With HSE06, we obtain for the (001) face of Ba$_{2}$Se$_{3}$ (barium selenide) (P$\bar{1}$, No. 2) (13.0 Å film) a theoretical bandgap energy of 2.7 eV.

Calculations on the (100) face of Sr$_{4}$Au$_{2}$N (strontium gold nitride) (I4/mmm, No. 139) (10.1 Å film) with HSE06 yield a theoretical bandgap energy of 0.0 eV.

With HSE12s, we obtain for the (10-10) surface of InSnBr3 (R-3) (4.5 Å film) a theoretical bandgap energy of 3.5 eV.

Calculations on In4AlN2As3 (R3m) with r2SCAN+rVV10 yield a theoretical bandgap energy of 0.0 eV.

With HSE06, we obtain for the intermetallic SrCa$_{2}$Au$_{3}$(110) surface (P4/mmm, No. 123) (12.9 Å film) a theoretical bandgap energy of 0.0 eV.

With HSE03, we obtain for the Zr$_{4}$GeC$_{2}$As(11$\bar{2}$0) surface (P$\bar{6}$m2, No. 187) (5.0 Å film) a theoretical bandgap energy of 0.0 eV.

With r²SCAN, we obtain for intermetallic Nb$_{2}$IrCo$_{3}$ (P6$_{3}$/mmc, No. 194) a theoretical bandgap energy of 0.0 eV.

Calculations on the Ti$_{3}$Pt$_{2}$PdZn$_{2}$Al(010) surface (Amm2, No. 38) (19.3 Å film) with LDA yield a theoretical bandgap energy of 0.0 eV.

With LDA, we obtain for the (11-20) surface of SnGe3S2Se2 (R3m) (5.9 Å film) a theoretical bandgap energy of 0.6 eV.

With r2SCAN+SOC, we obtain for the Ag$_{2}$SbS$_{3}$(100) surface (Imm2, No. 44) (9.2 Å film) a theoretical bandgap energy of 1.2 eV.

With rVV10, we obtain for Ge$_{4}$Sb$_{2}$Te$_{5}$Se (Pm, No. 6) a theoretical bandgap energy of 0.0 eV.

Calculations on the (100) face of RhPt$_{2}$B (rhodium platinum boride) (Pmmn, No. 59) (5.6 Å film) with HSE12s yield a theoretical bandgap energy of 0.0 eV.

Calculations on a (10$\bar{1}$0)-oriented film of intermetallic Ca$_{2}$RhZn$_{3}$ (about 9 Å thick (on the ordered crystal's own axes), with Sr for the outermost Ca) with HSE06 yield a theoretical bandgap energy of 0.0 eV.

Calculations on Ba$_{3}$PbCa$_{4}$Te$_{8}$ (barium lead calcium telluride) (I4/mmm, No. 139) with B3PW91 yield a theoretical bandgap energy of 2.9 eV.

Calculations on the (100) surface of Pt4Pd4Bi (I4/mmm) (12.7 Å film) with HISS yield a theoretical bandgap energy of 0.0 eV.

Calculations on CdHgS2 (R-3m) with HSE06 yield a theoretical bandgap energy of 1.5 eV.

Calculations on SrRhGe$_{3}$ (strontium rhodium germanide) (I4mm, No. 107) with HISS yield a theoretical bandgap energy of 0.0 eV.

With PBEsol, we obtain for the (110) surface of Sr4RhAg2 (C2/m) (8.8 Å film) a theoretical bandgap energy of 0.0 eV.

Calculations on the (110) face of Ba$_{3}$Pd$_{2}$Ge$_{4}$ (barium palladium germanide) (C2/m, No. 12) (11.9 Å film) with HSE06 yield a theoretical bandgap energy of 0.0 eV.

With PBEsol, we obtain for a (110) film of FeCo5Al4 (about 8 Å thick, with Sn for the outermost Al) a theoretical bandgap energy of 0.0 eV.

Calculations on Mo$_{2}$AsP (Pmc2$_{1}$, No. 26) with PBEsol yield a theoretical bandgap energy of 0.0 eV.

Calculations on the intermetallic AuZn$_{2}$Ga(110) surface (P4/mmm, No. 123) (12.3 Å film) with HSE12 yield a theoretical bandgap energy of 0.0 eV.

Calculations on UMoC$_{2}$ (uranium molybdenum carbide) (Pnma, No. 62) with LDA (VWN) yield a theoretical bandgap energy of 0.0 eV.

With r²SCAN, we obtain for NiCO$_{5}$ (P1, No. 1) (remark: doubtful: the run may have ended in a false, metastable or unconverged electronic or spin state) a theoretical bandgap energy of 1.1 eV.